Computed values

compound	space group	theory	remark	result
ordered Mg<sub>3</sub>In<sub>0.5</sub>Al<sub>0.5</sub>	Amm2	hybrid DFT (HSE06)	doubtful	DOS within ~0.2 eV of E<sub>F</sub> 0.403 states/eV per atom
ordered Mg<sub>0.5</sub>Zn<sub>0.5</sub>SiP<sub>2</sub>	Cm	vdW-DF2	-	volume per atom 22 A^3/atom